Within rev-vdW-DF2, Ga2Sb2S (space group No. 166) is found to have a formation enthalpy of -0.1 eV per atom.
NbIn5Al (space group No. 63) was studied in r2SCAN meta-GGA, where its formation enthalpy equals -0.1 eV per atom.
Within HSE06 hybrid DFT, brownmillerite Ca2Al2O5 is found to have a computed bandgap energy of 5.3 eV.
Within r2SCAN meta-GGA, MgHf2Ta2C2 (space group No. 194) is found to have a formation enthalpy of -0.6 eV per atom.